Simulation summary

[DFT (LDA)] Ga5AlN5As [Cm], neutral As-on-Ga antisite (site 5 of 5), 36-atom cell: average DOS within approximately ±0.4 eV of the Fermi level = 0.054 states/eV per atom
[rVV10] Pt4TiS3Se7 [No. 156], Se_Pt^0 (site 1 of 4), simulation box of 45 atoms (remark: doubtful: the average over energy may be far from the value at the Fermi level itself, and can even change the other way): average DOS within approximately ±0.4 eV of the Fermi level = 0.301 states/eV per atom
[DFT-PBEsol] Mo4C3Si [No. 25], N_i^0, simulation box of 32 atoms: average DOS within approximately ±0.4 eV of the Fermi level = 0.330 states/eV per atom
[DFT-PBEsol] AlV3Zr2 [No. 166], Zn_Al, 1 out of 4: average DOS within approximately ±0.4 eV of the Fermi level = 1.469 states/eV per atom